First-principles data

Formula & Case & Theory & Remark & Distance between the attacked Nb and the leaving O [Å] & d(Nb–H) between the attacked atom and the attacking atom from the molecule [Å] & d(H_attacking–H_transferred) [Å] & Distance d(O–H) between the leaving and transferred atoms [Å] \\
\hline
Nb$_{2}$O$_{5}$ in the amorphous state & reaction Nb-O + H2 → Nb-H + H-O of one molecule with one Nb-O bond, at one 1.88 Å bond picked for a low transition state and for a low product, with the attacked Nb bonded to 5 O, and the leaving O to 2 Nb at an angle of 99° to the bond, in the product & r²SCAN+rVV10 & a learned potential made the glass; other bonds change too; reducing the cations instead may be far more favourable; the attacked bond doesn't fully break & 2.10 & 1.84 & 2.23 & 1.01 \\